Task: estimate the detailed balance with unit sticking on rev-vdW-DF2 result for AlH<sub>2</sub>(CH<sub>2</sub>CHCH<sub>2</sub>) on Al/Ni-terminated NiAl(110) (remark: this method missed its lab check on binding energies).
Answer: log10 of the desorption rate constant in s⁻¹ (200 °C) -4.1, log10 of the desorption rate constant in s⁻¹ (300 °C) -0.4 and log10 of the desorption rate constant in s⁻¹ (400 °C) 2.3